compound	symmetry	case	method	specific surface energy [J/m2]
yttrium zirconium germanide Y2Zr3Ge4	Pnma	(010) face	r²SCAN+rVV10	1.5
Cu2MgSiS4	Pmn21	(110) surface	r2SCAN	0.4
(22-3) ZnCu2SiTeSe3 surface	Cm	-	r2SCAN	0.4
(311) Rh5Mg2SiB2 surface	P4/mbm	-	r2SCAN	2.1
(001) Zn8Cu16Ge8OS31 surface	Cm	-	r2SCAN	0.6
Th2CBr3	C2/m	(10-1) surface	r²SCAN+rVV10	0.3
(111) β-WB surface	Cmcm	-	r2SCAN	2.3
indium tin selenide In4SnSe8	R3m	(01-12) face	r2SCAN	0.2
(21-30) hexagonal MnSb surface	-	-	r2SCAN	0.9
titanium cadmium nitride Ti4Cd2N	Fd-3m	(100) face	r2SCAN	1.3
uranium niobium carbide UNbC2	R-3m	(10-14) face	r2SCAN	1.6
(01-2) LiSiF5 surface	P-1	-	r²SCAN+rVV10	0.3
(001) intermetallic Ca3Ag3Zn8 surface	Immm	-	r²SCAN+rVV10	1.2
thallium niobium oxide Tl4Nb4O13	F-43m	(111) face	r2SCAN	0.7
Co2ZrAl	Fm-3m	(111) surface	r2SCAN	2.5
hafnium aluminum carbide HfAl4C4	P-3m1	(0001) face	LDA	1.3